Computed values

compound  space group  case  functional  result
β-Si3N4  P63/m  Ge on Si's site next to interstitial H, charge +1, C1 symmetry  PBEsol at r2SCAN's lattice  H-N bond distance at the defect site 1.106 Å; H···A distance (A = nearest acceptor faced by the defect H, here N) 1.575 Å
wurtzite GaN  P63mc  interstitial F next to interstitial H, charge 0, Cs symmetry  PBEsol at r2SCAN's lattice  H-N bond distance at the defect site 1.022 Å; H···A distance (A = nearest acceptor faced by the defect H, here F) 1.896 Å; F-H bond distance at the defect site 1.896 Å
boron nitride (BN)  F4̄3m, #216  Va_B-Hᵢ complex, 0 charge state, C_3v configuration  PBEsol at r2SCAN's lattice  H-N bond distance at the defect site 1.041 Å; H···A distance (A = nearest acceptor faced by the defect H, here N) 1.996 Å
wurtzite aluminum nitride  P6₃mc, #186  B_Al-Hᵢ complex, charge state +1, Cs symmetry  HSE06 at r2SCAN's lattice  H-N bond distance at the defect site 1.009 Å; H···A distance (A = nearest acceptor faced by the defect H, here N) 2.346 Å; mean separation of the defect's boron atom from 3 neighbouring nitrogen atoms 1.524 Å